TaMn2P2 (space group I4/mmm, tetragonal), in the ZrMn2P2 lattice by DFT (PBEsol) → mean nearest-neighbor separation 2.339 Å, mean bond length between the Ta site and its 16 nearest neighbours 2.924 Å